{"compound": "monoclinic gallia", "system": "Sn-for-Ga substitution, 1×10²⁰ defects per cm³ on octahedral gallium sites, each of charge +1, ignoring scattering by free electrons and holes", "method": "PBEsol (partly with r²SCAN force constants) + T-matrix and Boltzmann transport", "remark": "the same calculation in r2SCAN missed its lab check on dopants that give free carriers; the defect's scattering is probably a little low", "mean phonon-defect scattering rate from the force-constant change alone (1.5 THz) [ns⁻¹]": 0.30, "mean phonon-defect scattering rate from the force-constant change alone (2 THz) [ns⁻¹]": 1.6, "mean phonon-defect scattering rate from the force-constant change alone (3 THz) [ns⁻¹]": 5.7, "mean phonon-defect scattering rate from the force-constant change alone (4 THz) [ns⁻¹]": 17, "mean phonon-defect scattering rate from the force-constant change alone (6 THz) [ns⁻¹]": 25}
{"compound": "β-Si3N4(0001) with 6.0 NH2 and 6.0 NH per nm²", "system": "reaction N-H* + Hf(NEtMe)4 → N-Hf(NEtMe)3* + HNEtMe (first ligand exchange), 1.50 nm² cell", "method": "transition-state theory on ωB97M-V//r²SCAN+rVV10", "remark": "r2SCAN+rVV10 missed its lab check on barriers", "log10 of the rate constant of crossing the barrier in s⁻¹ (from the adsorbed state, 100 °C)": 0.8, "log10 of the rate constant of crossing the barrier in s⁻¹ (from the adsorbed state, 200 °C)": 3.2, "log10 of the rate constant of crossing the barrier in s⁻¹ (from the adsorbed state, 300 °C)": 4.7, "log10 of the rate constant of crossing the barrier in s⁻¹ (from the adsorbed state, 400 °C)": 5.8}
{"compound": "gaseous Os(OH)2", "system": "name: dihydroxoosmium", "method": "ωB97M-V without VV10//ωB97X-D3(BJ)", "remark": "not checked against measurements; a ground state's spin is unsure", "mean static electronic polarizability [Å³]": 7.79}
{"compound": "ferroelectric LiNbO3", "space_group": "R3c", "system": "Mo on Li's site", "method": "DD-RSH-CAM", "remark": "an unsure finite-size correction; a charge may not be stable", "emission width at 300 K (hole capture at charge +4) [eV]": 0.84}
{"compound": "hexagonal tantalum diboride (TaB2)", "space_group": "P6/mmm, no. 191", "system": "Co-for-Ta substitution", "method": "PBEsol on r²SCAN geometries", "remark": "not checked against measurements", "solution energy (against bulk Co and bulk Ta) [eV]": 1.18}
{"compound": "a-SiO2 (4.1 OH/nm²)", "system": "band of the C-C stretch of CH bonded to two C (mixed with the bend of CH bonded to two C; skeletal bend at Si bonded to C and three O; the 3rd highest in wavenumber of 4 such; one mode per cell) at the reacting site after the step O-H* + SiPh(OMe)3 → O-SiPh(OMe)2* + MeOH, slab model with a cell area of 1.5 nm²", "method": "PBEsol", "remark": "not checked against measurements; one small patch, and a learned potential made the glass; the product may have lower forms; rough, from few k-points", "infrared intensity (per cell, summed over both in-plane directions) [km/mol]": 2.4}
{"compound": "loss of one F atom from adsorbed Al(CH3)2F to the surface, forming Al(CH3)2* and F*, on Al-terminated RuAl(100)", "method": "optB88-vdW//rev-vdW-DF2", "remark": "this method puts whole depositions too far uphill", "reaction energy (each species adsorbed separately) [eV]": 0.79}
{"compound": "monoclinic indium gallium zinc oxide (InGaZnO4)", "space_group": "P2/m, no. 10", "system": "Mn-for-Ga substitution, Ga and Zn ordered in rows, charge +1, spin 3/2, about Cs symmetry, nucleus: Mn with 5 O at 1.78 to 2.02 Å, part of the defect and with the most spin", "method": "HSE06", "remark": "transition-metal guests' couplings missed their lab check; the orbital term is left out, and may be large", "isotropic ⁵⁵Mn hyperfine coupling a [MHz]": -117, "axial ⁵⁵Mn hyperfine coupling b (A∥ = a + 2b) [MHz]": -9.65}
{"compound": "amorphous phase of In-Ga-Zn-O with 5:1:3 cation stoichiometry", "system": "O atom (bonded to 1 In and 3 Zn; 3.05 Å from the defect) at an O vacancy holding one H (charge -1; as H on metal; the missing O was bonded to 2 In, 1 Ga and 1 Zn; nearest metals Ga at 2.0 Å, In at 2.2 Å, In at 2.2 Å, Zn at 2.3 Å and In at 3.4 Å)", "method": "r²SCAN", "remark": "not checked against measurements; a learned potential made the glass; it may ionize in a larger cell; metals trap two of the electrons, and in HSE06 such forms are almost never as stable as charge +1; without the cell's charged background, about 0.2 eV higher per unit of positive charge; with the core hole its sign may differ", "initial-state O 1s binding-energy shift (relative to its element's mean in the defect-free film) [eV]": -0.49, "initial-state O 1s binding-energy shift (relative to the same atom without the defect) [eV]": -0.22}
{"compound": "an interstitial H2 molecule in amorphous In-Ga-Zn oxide (In:Ga:Zn = 1:4:1)", "system": "mean over sites beside voids", "method": "r²SCAN", "remark": "a learned potential made the glass; not checked against measurements", "lowest single-hop barrier (charge 0, H2 moves to another place) [eV]": 1.13, "lowest single-hop barrier (charge 0, from H2 to one H on metal and a hydroxyl) [eV]": 0.75}
{"compound": "adsorbed H2 on a molybdenum (110) surface already covered with 1.1 ethylbenzene molecules per square nanometer", "system": "1.75 nm² cell, PhEt: ethylbenzene", "method": "optB88-vdW//rev-vdW-DF2", "remark": "the same calculation in rev-vdW-DF2 missed its lab check on clean surfaces; it may split as it lands; the clean surface's cell may differ in width", "change in adsorption energy from the clean surface (positive if weaker) [eV]": 0.01}
{"compound": "a free-standing (0001) film of 8 cation layers cut from α (corundum, R-3c) Al2O3", "system": "indexed on a 4.8 × 4.8 × 13.0 Å cell, with 1 H2O taken up on each face per 20 Å² cell", "method": "r²SCAN on r²SCAN+rVV10 geometries", "remark": "the same calculation in r2SCAN+rVV10 missed its lab check", "surface energy (mean of both faces, relative to the crystal and free H2O at 0 K) [J/m2]": 0.5, "energy change from the bare film (per H2O taken up, negative if favorable) [eV]": -1.677}
{"compound": "the reaction W(C2H5)F4* → W(C2H5)F3* + F* on W(110)", "method": "optB88-vdW//rev-vdW-DF2", "remark": "the same calculation in rev-vdW-DF2 missed its lab check; no saddle, as the path falls straight to the products", "energy of the proposed path's top above the adsorbed reactant [eV]": 0.05}
{"compound": "GaN (wurtzite), Hf content 18.8% of cation sites, compensating cation vacancies 6.25% of cation sites", "system": "no applied stress, one SQS realization with cell contents Ga36Hf9N48", "method": "PBEsol", "remark": "the same calculation in r2SCAN+rVV10 missed its lab check", "optical permittivity perpendicular to c": 6.21, "optical permittivity along c": 6.44}
{"compound": "gas-phase reaction MoCp2H2 + NH3 → MoCpH2(NH2) + CpH", "method": "PBE0-D3(BJ)", "remark": "not checked against measurements; the saddle lies below the separated products; the barrier from the reactants' complex may be much higher", "activation enthalpy at 298 K (one step, from separated reactants) [kJ/mol]": 194.3, "activation entropy at 298 K and 1 bar (one step, from separated reactants) [J/(mol K)]": -151}
{"compound": "CH3CC* → CH2CC* + H* on C49 TiSi2(021) (Si-terminated, a < c < b setting)", "method": "rev-vdW-DF2", "C-H distance in the transition state (breaking bond) [Å]": 1.61, "magnitude of the transition state's imaginary frequency (rigid slab) [cm-1]": 835, "net Bader charge on the adsorbate in the transition state [e]": -2.25, "zero-point correction to the forward barrier [eV]": -0.16}
{"compound": "H/Si(100)-(2×1) at one H per dimer atom", "system": "reaction Si-H* + MoO2Br2 → Si-Br* + MoHO2Br, 1.18 nm² periodic slab model", "method": "optB88-vdW//r²SCAN+rVV10", "remark": "not checked against measurements", "reaction energy (from the separated reactants to the adsorbed products) [eV]": -0.07, "reaction energy (from the separated reactants to the separated products) [eV]": 0.49, "desorption energy of the gaseous product [eV]": 0.55}
{"compound": "bare Cu(111)", "system": "reaction Hf(NMe2)4 → Hf(NMe2)3* + NMe2* (Hf(NMe2)4 = tetrakis(dimethylamido)hafnium) at a full inhibitor layer of butanethiol (bound by BuSH → C4H9S* + ½ H2; 6.1 per nm²), 1.48 nm² cell, gas at 10 Pa", "method": "transition-state theory on rev-vdW-DF2//r²SCAN+rVV10", "remark": "not checked against measurements; a surface atom is drawn up, over an unknown barrier; from a constrained structure, not a true saddle; its electronic state is in doubt; with estimated vibrations", "log10 of the rate constant of the reaction from the adsorbed state in s⁻¹ (250 °C)": -27.2}
{"compound": "monoclinic zirconium oxide", "space_group": "P21/c, no. 14", "system": "S-for-O substitution, charge +2, on the O site with 3 Zr at 2.05 to 2.16 Å, atom: O with 1 S at 1.70 Å and 3 Zr at 2.18 to 2.28 Å, 1.7 Å from the defect", "method": "PBEsol ΔSCF on r²SCAN geometries", "remark": "such values missed their lab check", "core-level O 1s binding-energy shift (relative to the same site in the perfect crystal) [eV]": 2.38, "core-level O 1s binding-energy shift (relative to the mean over O's sites in the perfect crystal) [eV]": 2.15}
{"compound": "substitutional F on the O site in amorphous In-Zn-O (In:Zn = 1:1)", "system": "mean over sites, Fermi level at the conduction band minimum, against ½F2 and ½O2", "method": "HISS", "remark": "a learned potential made the glass; not checked against measurements; some sites trap no further electrons", "formation energy (charge +1) [eV]": -1.04}
{"compound": "gas-phase dissociative ionization e⁻ + AlMe(SMe) → AlMe⁺ + SMe + 2 e⁻", "method": "B2GP-PLYP-D3(BJ)//ωB97X-D3(BJ)", "remark": "not checked against measurements", "thermochemical threshold energy at 0 K [eV]": 10.02}
{"compound": "gas-phase ligand exchange Mo(CH2CHCH2)Cp(CO)2 + Al(CH3)3 → Mo(CH2CHCH2)(CH3)(CO)2 + Al(CH3)2Cp", "method": "ωB97X-D3(BJ)", "Mo-C distance (reacting bond in the first reactant) [Å]": 2.29, "Mo-C Mayer bond order (reacting bond in the first reactant)": 1.94, "Hirshfeld charge on the Mo in the first reactant [e]": 0.38, "Al-C distance (reacting bond in the second reactant) [Å]": 1.96, "Al-C Mayer bond order (reacting bond in the second reactant)": 1.05, "Hirshfeld charge on the Al in the second reactant [e]": 0.59}
{"compound": "third transition state in the aqueous cleavage of the Si-O bond of SiF3-OGe(OH)3 (a cluster model of SiGe's oxide) by HF", "system": "3 further explicit waters, etchant at 1 mol/L, associative path; at this point: H transfer", "method": "B3LYP-D4/C-PCM", "Si-O distance (bond to the leaving group) [Å]": 1.832, "magnitude of the imaginary frequency [cm-1]": 489}
{"compound": "Ru", "space_group": "P63/mmc", "system": "S on Ru's site at the I2 stacking fault on (0001)", "method": "r²SCAN", "remark": "this method missed its lab check; a lower structure may be missing", "change in the fault energy per 1% of sites (estimated for a dilute random solution) [mJ/m²]": -43.6}
{"compound": "gaseous Hf(MeCp)Me(OMe)", "system": "name: methoxo(methyl)(methylcyclopentadienyl)hafnium", "method": "ωB97X-D3(BJ)", "Hirshfeld spin population on the methyl ligand": 0.02, "Hirshfeld spin population on the methoxo ligand": 0.01}
{"compound": "(22-41) twin boundary of TaN in its WC-type structure", "method": "RPBE", "remark": "not checked against measurements", "grain boundary energy [J/m²]": 2.682}
{"compound": "sulfur–rhodium neutral-atom pair in isolation", "system": "most stable electronic state found, E = 0 for the dissociated atoms", "method": "scalar-relativistic r²SCAN", "remark": "not checked against measurements", "interaction energy (0.25 Å apart) [eV]": 7773.9, "interaction energy (0.3 Å apart) [eV]": 5141.6, "interaction energy (0.35 Å apart) [eV]": 3578.9, "interaction energy (0.4 Å apart) [eV]": 2506.9, "interaction energy (0.45 Å apart) [eV]": 1790.1, "interaction energy (0.5 Å apart) [eV]": 1312.8}
{"compound": "reaction Ir(EtCp)* + O* → Ir(cyclo[C(CHCH3)CHCHCHCH])* + OH* on Ir(211)", "method": "RPBE//rev-vdW-DF2", "activation barrier from the separately adsorbed reactants [eV]": 1.07}
{"compound": "an isolated pair of neutral F and Ni atoms", "system": "lowest electronic state found, head-on collision, by centre-of-mass energy", "method": "scalar-relativistic r²SCAN", "remark": "not checked against measurements", "distance of closest approach (at 1000 eV) [Å]": 0.3956, "distance of closest approach (at 3000 eV) [Å]": 0.2521}
{"compound": "cubic carborundum (SiC)", "space_group": "F-43m, no. 216", "system": "C substituting for Si at the (111) coherent twin boundary, ortho-twin, in the 0 charge state", "method": "HSE06 on r²SCAN geometries", "remark": "not checked against measurements", "segregation energy (on the site nearest the fault plane, negative if bound) [eV]": 0.029, "segregation energy (on the lowest site near the fault, negative if bound) [eV]": -0.021}
{"compound": "amorphous In-Ga-Zn oxide (In:Ga:Zn = 3:1:1)", "system": "H atom (neighbours Zn at 1.78 Å (which has 4 O), In at 1.79 Å (4 O); nearest O at 2.44 and 2.59 Å) at an O vacancy holding two H (charge 0; as two H on metals; the missing O was bonded to 2 In and 2 Zn; nearest metals Zn at 1.9 Å, In at 2.2 Å, Zn at 2.5 Å, In at 2.5 Å and Zn at 3.0 Å)", "method": "LAK on r²SCAN geometries", "remark": "such values missed their lab check, which had only other elements; a learned potential made the glass", "quadrupole coupling C_Q of ²H [MHz]": 0.060, "field-gradient asymmetry η": 0.41}
{"compound": "clean NiAl(110) surface", "system": "C atom (bonded to 2 H, N and C; one of 2 alike) of intact adsorbed HNEt2, at a coverage of 1.08/nm²", "method": "PBEsol ΔSCF on r²SCAN+rVV10 geometries", "remark": "not checked against measurements; the hole is probably overscreened in this small cell", "core-level C 1s binding-energy shift (relative to C bonded to 2 H, N and C in gaseous HNEt2, after adding the adsorbate-free surface's work function) [eV]": -0.50}